Computed values

Crystal  Symmetry  System  Functional  Result
Ni8OSe15  No. 1  -  HSEsol  average volume per atom 17.9 Å³ per atom
ordered Hf0.5Ti1.5S3  No. 148  (11-20) surface plane  r²SCAN+rVV10  WF 4.88 eV
Cs2O6PoTe  No. 225  -  DFT (r2SCAN)  magnetization M 0.00 μB/atom
B4MoOs  No. 25  -  DFT (r2SCAN)  ρ_calc 9.88 g/cm³; decomposition energy (negative if stable) 66 meV per atom; cohesion energy 6.73 eV per atom; DOS(E_F) 0.33 per eV per atom